Simulation summary

HSE06 on r²SCAN geometries gives an O atom (bonded to 2 In, 1 Ga and 1 Zn; 3.33 Å from the defect) at an O vacancy holding two H (charge 0; as two H on metals; the missing O was bonded to 1 In, 1 Ga and 1 Zn; nearest metals Ga at 1.9 Å, Zn at 2.3 Å, In at 2.5 Å, Ga at 2.8 Å and Ga at 3.1 Å) in amorphous InGaZnO4 (remark: such values missed their lab check; a learned potential made the glass; includes a lasting rearrangement of the glass) a C_Q(¹⁷O) of 0.67 MHz.